DFT results

r²SCAN run on β-Si3N4(10-10) (bare, then 2 N exchanged for 3 O, 0.8/nm²), recoil ejection of SiO from the surface, collective kick of the SiO unit (shared ligands in) along the surface normal, outward, 3 Si–N and 1 O–Si bonds to the surface, Si at −1.21 Å relative to the highest atom, 1.32 nm² cell, 0 K finished: pre-recoil average Bader net charge of the silicon atoms bonded to it = 3.06 e